Simulation summary

When La₄InAgS₈ (F4̄3m) is calculated with DFT (LDA), the directional harmonic mean hole mass ⟨1/mh*⟩⁻¹ is 1.485 m_e. When Sc₂MnAuC (P4/mmm) (at 6 GPa) is calculated with AM05 (remark: not the ground state), the magnetization M is 0.40 μ_B/atom. We ran DFT-HSE06 on NbTaWMo (Pmmm) and found that its average volume per atom is 16.6 Å³ per atom. We ran DFT-r2SCAN on copper(I) tetrathiophosphate (Pmn2₁) and found that its computed band-gap energy is 1.39 eV. We ran DFT-PBEsol on InAlPAs (R3m) and found that its computed smallest valence-to-conduction band gap at the same k-point is 1.164 eV. When Ti₃Rh (Pm3̄n) (in the unit cell of Ti₃Au) is calculated with PBEsol+SOC, the N(E) within ~0.2 eV of EF is 1.541 states/eV per atom. We ran SevenNet-0 (machine-learned potential) on BeZnHg₄TeSe₅ (Cm) and found that its polycrystalline shear wave velocity is 1.404 km/s and its Debye temperature from elastic constants is 155.3 K. We ran HSE03 on LaPtAs (I4₁md) and found that its computed band-gap energy is 0.00 eV. When TiSiO4 (Cmmm) (+1.5% shear strain between [010] and [001]) is calculated with BLYP, the strain energy per atom is 0.755 meV per atom and the shear stress is 1.662 GPa. We ran DFT (LDA) on ZrSnPtS₆ (P3m1) and found that its computed band-gap energy is 0.50 eV. When Mg₂Zn₃SSe₄ (R3m) (biaxial ε∥ = +1.6%, (101̄0) plane) is calculated with DFT-HSE06, the average volume per atom is 24.2 Å³ per atom. When Cd₄MgSeTe₄ (I4̄m2) is calculated with DFT-PBEsol, the lowest zone-centre optic mode frequency (negative when imaginary) is 28.63 1/cm. When InAlGa₂O₆ (Cm) is calculated with DFT-PBEsol, the heat of formation is -2.11 eV/atom. When CdGa₂SiO₆ (P3̄m1) is calculated with HSE06+D3(BJ), the computed smallest valence-to-conduction band gap at the same k-point is 2.092 eV. When Fe₄GaAlSn₂ (Pmmm) is calculated with DFT (LDA), the computed band-gap energy is 0.00 eV. We ran DFT-r2SCAN on Pt4In7Sn (P-43m) and found that its density is 10.70 g/cm³, its average nearest-neighbour interatomic distance is 2.770 Å, its lattice parameter a is 6.417 Å, its average distance between Sn and its 4 nearest neighbours is 2.751 Å and its average distance between In and its 4 nearest neighbours is 2.783 Å.